Compound	Symmetry	System	Theory	Remark	Result
wurtzite AlN	P63mc	O on N's site next to a vacancy of N, in its lowest form at each charge	DFT-HSE06	not checked against measurements	thermodynamic transition level ε(+1/0) relative to the valence band maximum at a hydrostatic volumetric strain of -1.5% 3.919 eV; thermodynamic transition level ε(+1/0) relative to the valence band maximum at a hydrostatic volumetric strain of +1.5% 3.886 eV; (+1/0) charge transition level above the VBM at -2% biaxial strain in the (001) plane 4.030 eV; (+1/0) charge transition level above the VBM at -1% strain under uniaxial stress along [100], most favorable defect orientation 3.904 eV; (+1/0) charge transition level above the VBM at +1% strain under uniaxial stress along [100], most favorable defect orientation 3.839 eV
wurtzite GaN	P6₃mc	V_Ga defect, in its lowest form at each charge	DFT-HSE06	the spin is unsure; not checked against measurements	thermodynamic transition level ε(+1/0) relative to the valence band maximum at a hydrostatic volumetric strain of -1.5% 0.620 eV; thermodynamic transition level ε(+1/0) relative to the valence band maximum at a hydrostatic volumetric strain of +1.5% 0.759 eV; (+1/0) charge transition level above the VBM at -2% biaxial strain in the (001) plane 0.490 eV; (+1/0) charge transition level above the VBM at +2% biaxial strain in the (001) plane 0.729 eV; (+1/0) charge transition level above the VBM at -1% strain under uniaxial stress along [100], most favorable defect orientation 0.624 eV; (+1/0) charge transition level above the VBM at +1% strain under uniaxial stress along [100], most favorable defect orientation 0.685 eV
bixbyite In₂O₃	Ia3̄	vanadium on the indium site, in its lowest form at each charge	DFT-HSE06	the supercell may bias an open shell's anisotropy; not checked against measurements	thermodynamic transition level ε(+1/0) relative to the valence band maximum at a hydrostatic volumetric strain of -1.5% 2.346 eV; thermodynamic transition level ε(+1/0) relative to the valence band maximum at a hydrostatic volumetric strain of +1.5% 2.290 eV; ε(+1/0) − E_VBM at -2% (001) biaxial strain, lowest-energy orientation 2.338 eV; ε(+1/0) − E_VBM at +2% (001) biaxial strain, lowest-energy orientation 2.287 eV; (+1/0) charge transition level above the VBM at -1% strain under uniaxial stress along [110], most favorable defect orientation 2.325 eV; (+1/0) charge transition level above the VBM at +1% strain under uniaxial stress along [110], most favorable defect orientation 2.325 eV
InGaZnO₄	P2/m	V_O-V_Ga, with its cations ordered, in its lowest form at each charge	DFT-HSE06	the supercell may bias an open shell's anisotropy; not checked against measurements	thermodynamic transition level ε(0/-1) relative to the valence band maximum at a hydrostatic volumetric strain of -1.5% 1.135 eV; thermodynamic transition level ε(0/-1) relative to the valence band maximum at a hydrostatic volumetric strain of +1.5% 1.157 eV; (0/-1) charge transition level above the VBM at -2% biaxial strain in the (001) plane 1.277 eV; (0/-1) charge transition level above the VBM at +2% biaxial strain in the (001) plane 0.988 eV; CTL (0/-1) referenced to the valence band edge at -1% strain, uniaxial loading along [100] 1.168 eV; CTL (0/-1) referenced to the valence band edge at +1% strain, uniaxial loading along [100] 1.124 eV
cubic GaAs	-	Hᵢ-B_Ga, in its lowest form at each charge	DFT-HSE06	-	thermodynamic transition level ε(0/-1) relative to the valence band maximum at a hydrostatic volumetric strain of -1.5% 0.529 eV; thermodynamic transition level ε(0/-1) relative to the valence band maximum at a hydrostatic volumetric strain of +1.5% 0.613 eV; ε(0/-1) − E_VBM at -2% (001) biaxial strain, lowest-energy orientation 0.428 eV; ε(0/-1) − E_VBM at +2% (001) biaxial strain, lowest-energy orientation 0.499 eV; (0/-1) charge transition level above the VBM at -1% strain under uniaxial stress along [110], most favorable defect orientation 0.505 eV; (0/-1) charge transition level above the VBM at +1% strain under uniaxial stress along [110], most favorable defect orientation 0.563 eV
diamond cubic Si	Fd3̄m	Rhᵢ defect, in its lowest form at each charge	DFT-HSE06	-	thermodynamic transition level ε(0/-1) relative to the valence band maximum at a hydrostatic volumetric strain of -1.5% 0.586 eV; thermodynamic transition level ε(0/-1) relative to the valence band maximum at a hydrostatic volumetric strain of +1.5% 0.567 eV; ε(0/-1) − E_VBM at +2% (001) biaxial strain, lowest-energy orientation 0.434 eV; (0/-1) charge transition level above the VBM at -1% strain under uniaxial stress along [110], most favorable defect orientation 0.532 eV; (0/-1) charge transition level above the VBM at +1% strain under uniaxial stress along [110], most favorable defect orientation 0.542 eV
rhombohedral perovskite LaAlO₃	-	V_O defect, in its lowest form at each charge	DFT-HSE06	rough, as the host's stress is far from linear; the supercell may bias an open shell's anisotropy; not checked against measurements	thermodynamic transition level ε(+2/+1) relative to the valence band maximum at a hydrostatic volumetric strain of -1.5% 3.503 eV; thermodynamic transition level ε(+2/+1) relative to the valence band maximum at a hydrostatic volumetric strain of +1.5% 3.538 eV; (+2/+1) charge transition level above the VBM at +2% biaxial strain in the (001) plane 3.463 eV; (+2/+1) charge transition level above the VBM at -1% strain under uniaxial stress along [100], most favorable defect orientation 3.438 eV; (+2/+1) charge transition level above the VBM at +1% strain under uniaxial stress along [100], most favorable defect orientation 3.481 eV
3C-SiC	F-43m	Co on Si's site, in its lowest form at each charge	DFT-HSE06	the spin is unsure; not checked against measurements	thermodynamic transition level ε(0/-1) relative to the valence band maximum at a hydrostatic volumetric strain of -1.5% 1.367 eV; thermodynamic transition level ε(0/-1) relative to the valence band maximum at a hydrostatic volumetric strain of +1.5% 1.255 eV; ε(0/-1) − E_VBM at -2% (001) biaxial strain, lowest-energy orientation 1.460 eV; ε(0/-1) − E_VBM at +2% (001) biaxial strain, lowest-energy orientation 1.112 eV; (0/-1) charge transition level above the VBM at -1% strain under uniaxial stress along [110], most favorable defect orientation 1.301 eV
monoclinic Ga₂O₃	-	Ca_Ga defect, in its lowest form at each charge	DFT-HSE06	the supercell may bias an open shell's anisotropy; not checked against measurements	thermodynamic transition level ε(0/-1) relative to the valence band maximum at a hydrostatic volumetric strain of -1.5% 0.762 eV; thermodynamic transition level ε(0/-1) relative to the valence band maximum at a hydrostatic volumetric strain of +1.5% 0.782 eV; (0/-1) charge transition level above the VBM at -2% biaxial strain in the (001) plane 0.767 eV; (0/-1) charge transition level above the VBM at +2% biaxial strain in the (001) plane 0.676 eV; CTL (0/-1) referenced to the valence band edge at -1% strain, uniaxial loading along [100] 0.768 eV; CTL (0/-1) referenced to the valence band edge at +1% strain, uniaxial loading along [100] 0.768 eV
C	Fd3̄m	Hᵢ defect, in its lowest form at each charge	DFT-HSE06	-	thermodynamic transition level ε(0/-1) relative to the valence band maximum at a hydrostatic volumetric strain of -1.5% 3.971 eV; thermodynamic transition level ε(0/-1) relative to the valence band maximum at a hydrostatic volumetric strain of +1.5% 3.931 eV; ε(0/-1) − E_VBM at -2% (001) biaxial strain, lowest-energy orientation 3.840 eV; ε(0/-1) − E_VBM at +2% (001) biaxial strain, lowest-energy orientation 3.636 eV; (0/-1) charge transition level above the VBM at -1% strain under uniaxial stress along [110], most favorable defect orientation 3.884 eV; (0/-1) charge transition level above the VBM at +1% strain under uniaxial stress along [110], most favorable defect orientation 3.847 eV
monoclinic HfO2	P21/c	F on O's site next to Ti on Hf's site, in its lowest form at each charge	DFT-HSE06	the supercell may bias an open shell's anisotropy; not checked against measurements	thermodynamic transition level ε(0/-1) relative to the valence band maximum at a hydrostatic volumetric strain of -1.5% 5.018 eV; thermodynamic transition level ε(0/-1) relative to the valence band maximum at a hydrostatic volumetric strain of +1.5% 4.838 eV; (0/-1) charge transition level above the VBM at -2% biaxial strain in the (001) plane 5.094 eV; (0/-1) charge transition level above the VBM at +2% biaxial strain in the (001) plane 4.767 eV; CTL (0/-1) referenced to the valence band edge at -1% strain, uniaxial loading along [100] 4.980 eV; CTL (0/-1) referenced to the valence band edge at +1% strain, uniaxial loading along [100] 4.859 eV
bixbyite Y₂O₃	-	V_O-N_O, in its lowest form at each charge	DFT-HSE06	the supercell may bias an open shell's anisotropy; its two charges lie on unlike sites or axes; not checked against measurements	thermodynamic transition level ε(+1/0) relative to the valence band maximum at a hydrostatic volumetric strain of -1.5% 3.516 eV; thermodynamic transition level ε(+1/0) relative to the valence band maximum at a hydrostatic volumetric strain of +1.5% 3.533 eV; ε(+1/0) − E_VBM at -2% (001) biaxial strain, lowest-energy orientation 3.565 eV; ε(+1/0) − E_VBM at +2% (001) biaxial strain, lowest-energy orientation 3.514 eV; (+1/0) charge transition level above the VBM at -1% strain under uniaxial stress along [110], most favorable defect orientation 3.546 eV; (+1/0) charge transition level above the VBM at +1% strain under uniaxial stress along [110], most favorable defect orientation 3.524 eV
HfZrO4	Pc	Mn on Hf's site, an ordered alloy, in its lowest form at each charge	DFT-HSE06	the supercell may bias an open shell's anisotropy; not checked against measurements	thermodynamic transition level ε(0/-1) relative to the valence band maximum at a hydrostatic volumetric strain of -1.5% 1.834 eV; thermodynamic transition level ε(0/-1) relative to the valence band maximum at a hydrostatic volumetric strain of +1.5% 1.785 eV; (0/-1) charge transition level above the VBM at -2% biaxial strain in the (001) plane 1.776 eV; (0/-1) charge transition level above the VBM at +2% biaxial strain in the (001) plane 1.904 eV; CTL (0/-1) referenced to the valence band edge at -1% strain, uniaxial loading along [100] 1.761 eV; CTL (0/-1) referenced to the valence band edge at +1% strain, uniaxial loading along [100] 1.856 eV
sapphire (Al₂O₃)	-	Ptᵢ defect, in its lowest form at each charge	DFT-HSE06	the supercell may bias an open shell's anisotropy; not checked against measurements	thermodynamic transition level ε(+2/+1) relative to the valence band maximum at a hydrostatic volumetric strain of -1.5% 3.830 eV; thermodynamic transition level ε(+2/+1) relative to the valence band maximum at a hydrostatic volumetric strain of +1.5% 3.811 eV; (+2/+1) charge transition level above the VBM at -2% biaxial strain in the (001) plane 3.863 eV; (+2/+1) charge transition level above the VBM at +2% biaxial strain in the (001) plane 3.531 eV; (+2/+1) charge transition level above the VBM at -1% strain under uniaxial stress along [100], most favorable defect orientation 3.856 eV; (+2/+1) charge transition level above the VBM at +1% strain under uniaxial stress along [100], most favorable defect orientation 3.817 eV
β-Si₃N₄	-	Oᵢ-Al_Si, in its lowest form at each charge	DFT-HSE06	the supercell may bias an open shell's anisotropy; not checked against measurements	thermodynamic transition level ε(+1/0) relative to the valence band maximum at a hydrostatic volumetric strain of -1.5% 0.049 eV; thermodynamic transition level ε(+1/0) relative to the valence band maximum at a hydrostatic volumetric strain of +1.5% 0.074 eV; (+1/0) charge transition level above the VBM at +2% biaxial strain in the (001) plane 0.234 eV; (+1/0) charge transition level above the VBM at -1% strain under uniaxial stress along [100], most favorable defect orientation 0.033 eV; (+1/0) charge transition level above the VBM at +1% strain under uniaxial stress along [100], most favorable defect orientation 0.083 eV
MgO	Fm3̄m	Zr_Mg defect, in its lowest form at each charge	DFT-HSE06	the supercell may bias an open shell's anisotropy; not checked against measurements	thermodynamic transition level ε(+2/+1) relative to the valence band maximum at a hydrostatic volumetric strain of -1.5% 4.910 eV; thermodynamic transition level ε(+2/+1) relative to the valence band maximum at a hydrostatic volumetric strain of +1.5% 4.938 eV; ε(+2/+1) − E_VBM at -2% (001) biaxial strain, lowest-energy orientation 4.832 eV; ε(+2/+1) − E_VBM at +2% (001) biaxial strain, lowest-energy orientation 4.872 eV; (+2/+1) charge transition level above the VBM at -1% strain under uniaxial stress along [110], most favorable defect orientation 4.878 eV; (+2/+1) charge transition level above the VBM at +1% strain under uniaxial stress along [110], most favorable defect orientation 4.867 eV
monoclinic ZrO₂	P2₁/c	Fᵢ-F_O, in its lowest form at each charge	DFT-HSE06	the supercell may bias an open shell's anisotropy; not checked against measurements	thermodynamic transition level ε(0/-1) relative to the valence band maximum at a hydrostatic volumetric strain of -1.5% 5.206 eV; thermodynamic transition level ε(0/-1) relative to the valence band maximum at a hydrostatic volumetric strain of +1.5% 5.143 eV; (0/-1) charge transition level above the VBM at -2% biaxial strain in the (001) plane 5.332 eV; (0/-1) charge transition level above the VBM at +2% biaxial strain in the (001) plane 5.097 eV; CTL (0/-1) referenced to the valence band edge at -1% strain, uniaxial loading along [100] 5.208 eV; CTL (0/-1) referenced to the valence band edge at +1% strain, uniaxial loading along [100] 5.127 eV
argutite (GeO₂)	-	Cu_Ge defect, in its lowest form at each charge	DFT-HSE06	the supercell may bias an open shell's anisotropy; not checked against measurements	thermodynamic transition level ε(0/-1) relative to the valence band maximum at a hydrostatic volumetric strain of -1.5% 0.324 eV; thermodynamic transition level ε(0/-1) relative to the valence band maximum at a hydrostatic volumetric strain of +1.5% 0.370 eV; (0/-1) charge transition level above the VBM at -2% biaxial strain in the (001) plane 0.301 eV; (0/-1) charge transition level above the VBM at +2% biaxial strain in the (001) plane 0.413 eV; CTL (0/-1) referenced to the valence band edge at -1% strain, uniaxial loading along [100] 0.346 eV; CTL (0/-1) referenced to the valence band edge at +1% strain, uniaxial loading along [100] 0.361 eV
CuAu-I ordered InGaAs2	P-4m2	Cu on Ga's site, an ordered alloy, in its lowest form at each charge	DFT-HSE06	not checked against measurements	thermodynamic transition level ε(-1/-2) relative to the valence band maximum at a hydrostatic volumetric strain of -1.5% 0.476 eV; thermodynamic transition level ε(-1/-2) relative to the valence band maximum at a hydrostatic volumetric strain of +1.5% 0.459 eV; (-1/-2) charge transition level above the VBM at -2% biaxial strain in the (001) plane 0.294 eV; charge-state transition level (-1/-2) referenced to the VBM under uniaxial stress along [100] of the tetragonal cell giving -1% strain 0.389 eV; charge-state transition level (-1/-2) referenced to the VBM under uniaxial stress along [100] of the tetragonal cell giving +1% strain 0.468 eV
wurtzite BeO	P63mc	vacancy of Be next to interstitial H, in its lowest form at each charge	DFT-HSE06	not checked against measurements	thermodynamic transition level ε(0/-1) relative to the valence band maximum at a hydrostatic volumetric strain of -1.5% 1.576 eV; thermodynamic transition level ε(0/-1) relative to the valence band maximum at a hydrostatic volumetric strain of +1.5% 1.562 eV; (0/-1) charge transition level above the VBM at -2% biaxial strain in the (001) plane 1.512 eV; (0/-1) charge transition level above the VBM at +2% biaxial strain in the (001) plane 1.504 eV; (0/-1) charge transition level above the VBM at -1% strain under uniaxial stress along [100], most favorable defect orientation 1.565 eV; (0/-1) charge transition level above the VBM at +1% strain under uniaxial stress along [100], most favorable defect orientation 1.555 eV
CaF2	Fm-3m	vacancy of Ca, in its lowest form at each charge	DFT-HSE06	the supercell may bias an open shell's anisotropy; not checked against measurements	thermodynamic transition level ε(-1/-2) relative to the valence band maximum at a hydrostatic volumetric strain of -1.5% 1.865 eV; thermodynamic transition level ε(-1/-2) relative to the valence band maximum at a hydrostatic volumetric strain of +1.5% 1.758 eV; ε(-1/-2) − E_VBM at -2% (001) biaxial strain, lowest-energy orientation 1.916 eV; ε(-1/-2) − E_VBM at +2% (001) biaxial strain, lowest-energy orientation 1.693 eV; (-1/-2) charge transition level above the VBM at -1% strain under uniaxial stress along [110], most favorable defect orientation 1.824 eV; (-1/-2) charge transition level above the VBM at +1% strain under uniaxial stress along [110], most favorable defect orientation 1.798 eV